Within optB88-vdW, a Si_Al center (next to 4 As) in Al3As2Sb (space group Pmn21, No. 31) (site fraction 1/12) is found to have a calculated width of the largest electronic gap close to EF of 0.340 eV and a calculated electronic gap between occupied and empty levels of 0.000 eV.